Calculated properties

Task: estimate the DFT-r2SCAN result for the (100) facet of tetragonal RuIr4 (I4/m) (film thickness 6.0 Å).
Answer: surface energy 3.57 J/m²

Q: What does PET-OMAD-S (machine-learned potential) give for the (010) facet of orthorhombic Pt5Ag (Cmmm) (film thickness 11.8 Å)?
A: The surface energy is 2.12 J/m².

Task: estimate the rev-vdW-DF2 result for the (0001) facet of hexagonal Mg3Zr4 (P63/m) (film thickness 5.0 Å) (remark: doubtful: it includes the strain energy of another functional's geometry).
Answer: surface energy 1.26 J/m²

Q: What does DFT-r2SCAN give for the (100) facet of orthorhombic Ti3Ta (Imm2) (film thickness 4.2 Å)?
A: The surface energy is 2.14 J/m².

Task: estimate the DFT-HSE06 result for the (001) facet of tetragonal Pt8Sn (I4/mmm) (film thickness 5.9 Å) (remark: doubtful: it includes the strain energy of another functional's geometry).
Answer: surface energy 1.83 J/m²

Task: estimate the DFT (LDA) result for the (001) facet of orthorhombic In3Te (Pnma) (film thickness 12.9 Å) (remark: doubtful: it includes the strain energy of another functional's geometry).
Answer: surface energy 0.37 J/m²

Q: What does MACE-MPA-0 (machine-learned potential) give for the (100) facet of tetragonal TaNb2CrN2 (P4/nmm) (film thickness 9.2 Å)?
A: The surface energy is 2.22 J/m².

Task: estimate the DFT-PBEsol result for the (110) facet of cubic NbCoCuIn (F-43m) (film thickness 10.8 Å).
Answer: surface energy 1.92 J/m²

Task: estimate the PET-OMat-S (machine-learned potential) result for the (10-10) facet of trigonal FeCo5 (P-3m1) (film thickness 13.6 Å) (remark: doubtful: the cells may differ in a second way, such as a distortion that only some of them made, so their differences needn't come from the stated change).
Answer: surface energy 2.13 J/m²

Task: estimate the DFT (LDA) result for the (110) surface of MgNbZn2 (P4/mmm) (8.3 Å film) (remark: doubtful: it includes the strain energy of another functional's geometry).
Answer: surface energy 1.55 J/m²

Q: What does PET-OMat-S (machine-learned potential) give for the (001) facet of orthorhombic Ca3FeN3 (Cmcm) (film thickness 9.9 Å)?
A: The surface energy is 0.69 J/m².

Q: What does DFT (LDA) give for the (010) facet of monoclinic Sn2Si5C (Cm) (film thickness 5.8 Å) (remark: doubtful: it includes the strain energy of another functional's geometry)?
A: The surface energy is 1.27 J/m².

Task: estimate the DFT-HSE06 result for the (100) facet of orthorhombic Rh3In (Pmmn) (film thickness 9.0 Å) (remark: doubtful: it includes the strain energy of another functional's geometry).
Answer: surface energy 1.54 J/m²

Task: estimate the HSE12s result for the (10-10) facet of hexagonal La3CoAl3Sn2 (P-62m) (film thickness 6.4 Å) (remark: doubtful: it includes the strain energy of another functional's geometry).
Answer: surface energy 0.97 J/m²

Q: What does r2SCAN+SOC give for the (110) surface of MgPtAgGa (F-43m) (8.9 Å film) (remark: doubtful: it includes the strain energy of another functional's geometry)?
A: The surface energy is 0.89 J/m².

Q: What does DFT-PBEsol give for the (100) facet of monoclinic AcHO2 (P21) (film thickness 4.2 Å)?
A: The surface energy is 0.53 J/m².

Task: estimate the DFT-r2SCAN result for the (110) facet of tetragonal Fe6Co (I4/mmm) (film thickness 7.9 Å).
Answer: surface energy 2.60 J/m²

Q: What does DFT-r2SCAN give for the (11-20) facet of V2CGe MAX phase (film thickness 7.4 Å)?
A: The surface energy is 2.53 J/m².

Task: estimate the vdW-DF-cx result for the (010) surface of Ba2CoN2 (C2/m) (11.2 Å film) (remark: doubtful: it includes the strain energy of another functional's geometry).
Answer: surface energy 0.90 J/m²

Task: estimate the DFT-r2SCAN result for the (101) facet of tetragonal IrNi5Zn4 (P4/mmm) (film thickness 7.8 Å).
Answer: surface energy 2.09 J/m²

Task: estimate the DFT (LDA) result for the (11-20) surface of NbPtGe (P-6m2) (12.9 Å film) (remark: doubtful: it includes the strain energy of another functional's geometry).
Answer: surface energy 1.88 J/m²

Q: What does DFT-HSE06 give for the (10-10) facet of hexagonal ZrPo (P63/mmc) (film thickness 16.3 Å) (remark: doubtful: it includes the strain energy of another functional's geometry)?
A: The surface energy is 0.64 J/m².

Q: What does WC give for the (110) facet of tetragonal CoCu3Al4 (P4/mmm) (film thickness 8.2 Å) (remark: doubtful: it includes the strain energy of another functional's geometry)?
A: The surface energy is 1.53 J/m².

Task: estimate the PET-OMat-S (machine-learned potential) result for the (100) surface of In3Al2Sb5 (Imm2) (6.8 Å film).
Answer: surface energy 0.43 J/m²